crystal  case  method  highest occupied orbital energy (0.8 Å apart) [eV]  highest occupied orbital energy (0.9 Å apart) [eV]  highest occupied orbital energy (1 Å apart) [eV]  highest occupied orbital energy (1.1 Å apart) [eV]  highest occupied orbital energy (1.2 Å apart) [eV]  highest occupied orbital energy (1.3 Å apart) [eV]
Rh + Cs system (two neutral atoms in free space)  best candidate found for the electronic ground state  scalar-relativistic r²SCAN  -2.54  -2.01  -3.48  -4.54  -5.65  -6.24